Computed values

| Formula | Symmetry | Method | ΘD (elastic) [K] |
|---|---|---|---|
| Ge3SeTe2 | P3m1, No. 156 | rev-vdW-DF2 | 237.7 |
| La4RhCu3 | Pmm2 | HSE06 | 162.1 |